Computed values

Formula; Symmetry; Case; Theory; Work function [eV]
(311) Ni2LuO4 surface; Fd-3m; terminated by 3 O over O; r2SCAN meta-GGA; 4.72